First-principles data

triclinic C8H6BrN3O2 (P-1), under 1 GPa
functional: r2SCAN+D3(BJ)
minimum optical phonon frequency ω_min at the Γ point (imaginary modes negative): 50.18 cm⁻¹

monoclinic Cu4Ge2TeSSe4 (Cm), (010) biaxial strain, ε∥ = -3%, ε⊥ = 0
functional: PBEsol
theoretical E_gap: 0.00 eV

rhombohedral BiSrSeS (R3m)
functional: RPA@r2SCAN
formation energy per atom: -1.13 eV atom⁻¹

rhombohedral MoZnF6 (R-3)
functional: r2SCAN
strong-absorption onset (α = 10 μm⁻¹): 5.008 eV
optical reflectivity at a wavelength of 589 nm: 5.840 %
refractive index n (λ = 589 nm): 1.637
extinction coefficient at 589 nm: 0.000
refractive index n (λ = 193 nm): 1.507
extinction coefficient at 193 nm: 0.416